hexagonal ZnS (wavelength: 1064) was studied in crystal optics for second-harmonic generation (r²SCAN's bands, shifted to HSE06's gap), where its birefringence at 1064 nm equals 0.021. As measured, ZnS (wurtzite, P63mc) has a size of the birefringence of 0.02. Aurivillius-phase Sr2Bi4Ti5O18 (space group Aea2) (wavelength: 1064) was studied in crystal optics for second-harmonic generation (r²SCAN+rVV10's bands, shifted to HSE06's gap), where its birefringence at 1064 nm equals 0.066 and its shortest phase-matched harmonic equals 601 nm. K3Nb(O2)4 (space group I-42m) was studied in crystal optics for second-harmonic generation (r²SCAN's bands, shifted to HSE06's gap), where its birefringence at 1064 nm equals 0.005.